DFT results

Compound & Symmetry & Theory & Remark & Result \\
\hline
Cr4F12W & I4/mmm & r2SCAN+U & - & volume 15.0 Å3/atom \\
BaThV2O8 & P-3m1 & r2SCAN & - & m_e* 2.50 m_0 \\
Ga2MoNiO6 & C2/c & r2SCAN+U & - & bulk modulus 179 GPa \\
C2Co7La3 & R-3m & r2SCAN & metallic, and in good metals electrons carry most of the heat & B/G 2.10; v_l 4.78 km s⁻¹; speed of sound (transverse waves) 2.58 km s⁻¹; mean sound velocity v_m 2.88 km s⁻¹; Debye temperature T_D 360 K; minimum lattice thermal conductivity 0.97 W/m·K \\
Ba2Pd6PtSi & C2/m & r2SCAN & - & Ba 5p orbital occupancy per atom 6.0; E_F-referenced center of mass of the occupied Ba 5p partial DOS -13.10 eV; Pd 4d orbital occupancy per atom 9.4; E_F-referenced center of mass of the occupied Pd 4d partial DOS -2.57 eV; Pt 5d orbital occupancy per atom 9.2; E_F-referenced center of mass of the occupied Pt 5d partial DOS -2.27 eV \\
YPt8Ag3 & R3m & r2SCAN & - & ω_p 4.56 eV; root-mean-square Fermi velocity 5.05 ×10⁵ m/s; product of resistivity and mean free path 13.0 ×10⁻¹⁶ Ω m²; minimum plasma energy ħω_p 4.29 eV; ω_p,max 4.69 eV; ρ_0λ along the best axis 12.4 ×10⁻¹⁶ Ω m² \\
Zn2In2O5 & R3m & r2SCAN & - & m_e* 0.20 m_0 \\
Co2O7Sr3 & I4/mmm & r2SCAN+U & - & R at λ = 450 nm 31 %; R at λ = 550 nm 37 %; R at λ = 633 nm 49 %; R at λ = 650 nm 49 % \\